AgLuYO₂ (No. 107); HISS; density of states within about 0.4 eV of the Fermi level 0.145 states/eV per atom; highest zone-centre vibration of the computed cell 622.7 cm⁻¹
4Hb-TaS2 (P63/mmc), -2.25% biaxial strain in the (11-20) plane, other dimensions held; LDA; density of states within about 0.4 eV of the Fermi level 0.509 states/eV per atom